First-principles data

At the transition-state theory on rev-vdW-DF2//r²SCAN+rVV10 level, the reaction O-H* + Si(nBu)(OH)3 → O-Si(nBu)(OH)2* + H2O (Si(nBu)(OH)3 = butyltrihydroxysilane) on amorphous SiO2 with 4.1 OH per nm² (1.45 nm² cell, gas at 10 Pa) (remark: this method missed its lab check on sticking probabilities; one patch of a glass that a learned potential made; the slab has a lower form; with estimated vibrations) shows a log10 of the net rate per site in s⁻¹, ignoring competing reactions (150 °C) of -3.0, a log10 of the net rate per site in s⁻¹, ignoring competing reactions (250 °C) of -3.2, a log10 of the net rate per site in s⁻¹, ignoring competing reactions (350 °C) of -3.3 and a log10 of the net rate per site in s⁻¹, ignoring competing reactions (450 °C) of -3.4. At the transition-state theory on HSE06-D3(BJ)//r²SCAN+rVV10 level, the reaction O-[C3H9Si]* + Ru(EtCp)2 → O-Ru(EtCp)* + [C3H9Si]EtCp (Ru(EtCp)2 = bis(ethylcyclopentadienyl)ruthenium) at a full inhibitor layer of (dimethylamino)trimethylsilane (bound by SiMe3(NMe2) + H* → SiC3H9* + C2H7N; 2.7 per nm²), less one molecule per cell, on amorphous Al2O3 with 7.2 OH per nm² (1.11 nm² cell, gas at 10 Pa) (remark: not checked against measurements; one patch of a glass that a learned potential made; the slab has a lower form; with estimated vibrations) shows a log10 of the net rate per site in s⁻¹, ignoring competing reactions (150 °C) of -39.6, a log10 of the net rate per site in s⁻¹, ignoring competing reactions (250 °C) of -31.4 and a log10 of the net rate per site in s⁻¹, ignoring competing reactions (350 °C) of -26.0. According to transition-state theory on optB88-vdW//r²SCAN+rVV10, the reaction [C11H19O2]* + Ru(tmm)(CO)3 → [C11H19O2]Ru(tmm)(CO)2* + CO (Ru(tmm)(CO)3 = tricarbonyl(trimethylenemethane)ruthenium) at a full inhibitor layer of 2,2,6,6-tetramethyl-3,5-heptanedione (enol) (bound by Hthd → C11H19O2* + ½ H2; 1.9 per nm²) on Ru (0001), bare (supercell area 1.57 nm², p_gas = 10 Pa) (remark: not checked against measurements; an unconfirmed saddle; with estimated vibrations) has a log10 of the net rate per site in s⁻¹, ignoring competing reactions (150 °C) of -15.6, a log10 of the net rate per site in s⁻¹, ignoring competing reactions (250 °C) of -12.9 and a log10 of the net rate per site in s⁻¹, ignoring competing reactions (350 °C) of -11.0. According to transition-state theory on rev-vdW-DF2//r²SCAN+rVV10, the reaction iPrOH → OiPr* + H* (by O-H scission; iPrOH = isopropanol) on non-crystalline HfO2 with 6.7 surface OH groups per square nanometer (supercell area 1.19 nm², p_gas = 10 Pa) (remark: this method missed its lab check on sticking probabilities; one patch of a glass that a learned potential made; the product can fall back, so it assumes a further step that takes 1 s; with estimated vibrations) has a log10 of the net rate per site in s⁻¹, ignoring competing reactions (150 °C) of -2.4, a log10 of the net rate per site in s⁻¹, ignoring competing reactions (250 °C) of -4.5, a log10 of the net rate per site in s⁻¹, ignoring competing reactions (350 °C) of -5.9 and a log10 of the net rate per site in s⁻¹, ignoring competing reactions (450 °C) of -6.9. According to transition-state theory on r²SCAN+rVV10, the reaction HBpin → C6H12BO2* + H* (by C-H scission; HBpin = pinacolborane) on W (110), bare (supercell area 1.13 nm², p_gas = 10 Pa) (remark: this method missed its lab check on sticking probabilities; with estimated vibrations) has a log10 of the net rate per site in s⁻¹, ignoring competing reactions (150 °C) of 4.4, a log10 of the net rate per site in s⁻¹, ignoring competing reactions (250 °C) of 4.3, a log10 of the net rate per site in s⁻¹, ignoring competing reactions (350 °C) of 4.3 and a log10 of the net rate per site in s⁻¹, ignoring competing reactions (450 °C) of 4.2. At the transition-state theory on HSE06-D3(BJ)//r²SCAN+rVV10 level, the reaction hexyne → C6H10* (in which the surface's Si-N bond parts; hexyne = 3-hexyne) on amorphous Si3N4 with 4.3 NH2 and 4.3 NH per nm² (1.16 nm² cell, gas at 10 Pa) (remark: r2SCAN+rVV10 missed its lab check on sticking probabilities; its edge-sharing tetrahedra may be unusually reactive; one patch of a glass that a learned potential made; the adsorbed and transition states count from slightly different forms of the surface; the reference surface relaxed to a lower form; the slab has a lower form; the surface rearranged as it relaxed; with estimated vibrations) shows a log10 of the net rate per site in s⁻¹, ignoring competing reactions (150 °C) of -16.9, a log10 of the net rate per site in s⁻¹, ignoring competing reactions (250 °C) of -13.9, a log10 of the net rate per site in s⁻¹, ignoring competing reactions (350 °C) of -11.9 and a log10 of the net rate per site in s⁻¹, ignoring competing reactions (450 °C) of -10.4.